formula & symmetry & case & method & remark & result & experiment \\
\hline
CaTl2Bi2 & I4/mmm & - & PBEsol & - & calculated density 8.943 g/cc; average nearest-neighbor distance 3.158 Å; cell parameter a 4.437 Å; c-axis length 16.35 Å; minimum Bi–neighbor distance d$_{min}$ 3.017 Å & - \\
BeCuGaSe3 & Cc & - & r2SCAN & - & enthalpy of formation -0.67 eV per atom & - \\
VGaO$_{2}$ & R-3m, no. 166 & - & PBEsol+DMFT & - & largest paramagnetic-state d-shell local moment at long times 0.972 μ_B; largest instantaneous d-shell moment m$_{inst}$ 1.872 μ_B; quasiparticle mass enhancement 2.403 & - \\
Ga$_{4}$PAsSb$_{2}$ & Cm, no. 8 & - & PBEsol & - & mean atomic volume 24.9 Å3/atom & - \\
Rb$_{2}$InGaAs$_{2}$O & Cm, no. 8 & P = 2 GPa & WC & - & effective mass of electrons 0.15 mₑ & - \\
Zr$_{3}$TiC$_{2}$Sn$_{2}$ & P3m1, no. 156 & - & r2SCAN & - & cell parameter a 3.326 Å; c-axis length 14.43 Å; calculated density 7.002 g/cc; average nearest-neighbor distance 2.456 Å; shortest center-to-vertex distance in the Ti coordination polyhedron 2.188 Å; longest Ti–X distance (X = first-shell neighbor) 2.188 Å & - \\
NbTiMoS$_{6}$ & P3m1, no. 156 & (0001) biaxial strain, ε = -1% & rVV10 & - & theoretical band-gap energy 0.00 eV & - \\
BaRuPtO$_{6}$ & P312, no. 149 & - & PBEsol & - & net magnetic moment μ 0.22 Bohr magnetons per atom & - \\
Sr9Te2SeC9 & P-62m & - & r2SCAN & - & hole effective mass (harmonic mean over directions) 0.668 mₑ & - \\
Co$_{5}$Ir & P4/mmm, no. 123 & - & LDA & - & net magnetic moment μ 1.17 Bohr magnetons per atom & - \\
cyclododecasulfur (sulphur) & - & (001) biaxial strain, ε = +1.5% & GW (G0W0@r2SCAN) & - & theoretical band-gap energy 3.75 eV & unstrained S (orthorhombic, Fddd): band gap = 2.6 eV \\
Ti3NiTe6 & R-3 & - & HSE06 & - & electronic DOS in a window of about ±0.2 eV centered on the Fermi energy 0.384 states/eV per atom & - \\
Au9Li2Cu & Cmmm & - & PBEsol & without LO-TO splitting & ω$_{max}$(Γ) 409 1/cm & - \\
NbMoPt6 & P4/mmm & -1% biaxial strain in the (001) plane & LDA (VWN) & - & net magnetic moment μ 0.13 Bohr magnetons per atom & - \\
Ni5Cu7 & P3m1 & -2.4% biaxial strain in the (0001) plane & r2SCAN & - & net magnetic moment μ 0.20 Bohr magnetons per atom & - \\
MgHg2ZnTe4 & P-4m2 & -0.5% uniaxial strain along [001] & HSE06 & - & effective mass of electrons 0.08 mₑ & - \\
SrCu & P6$_{3}$/mmc, no. 194 & - & SevenNet-l3i5 (machine-learned potential) & - & compression modulus 27 GPa & - \\
AsS2 & C2 & - & LAK & doubtful: it includes the strain energy of another functional's geometry & enthalpy of formation -0.17 eV per atom & - \\
Ga2Al4As3N3 & P3m1 & - & vdW-DF-C09 & doubtful: it includes the strain energy of another functional's geometry & enthalpy of formation -0.56 eV per atom & - \\
ZnN$_{6}$ & C2, no. 5 & (010) biaxial strain, ε = +2.4% & GLLB-SC & - & theoretical smallest direct gap 5.659 eV & - \\
SrNiO3 & P63mc & - & HSEsol & - & theoretical smallest direct gap 3.062 eV & - \\
Sr$_{3}$Sc$_{2}$O$_{6}$ & I4/mmm, no. 139 & sheared by +6.75% between the [100] and [001] axes & r2SCAN+rVV10 & - & theoretical band-gap energy 2.96 eV & - \\
Cd4ZnSe5 & I-4 & -2.4% biaxial strain in the (001) plane & Stillinger-Weber (force field) & - & mean atomic volume 25.9 Å3/atom & - \\
Nb$_{8}$Au & I4/mmm, no. 139 & (001) biaxial strain, ε = -2% & r2SCAN & - & cell parameter a 9.544 Å; c-axis length 3.480 Å; calculated density 9.850 g/cc; average nearest-neighbor distance 2.826 Å; shortest center-to-vertex distance in the Nb coordination polyhedron 2.812 Å; longest Nb–X distance (X = first-shell neighbor) 3.480 Å & - \\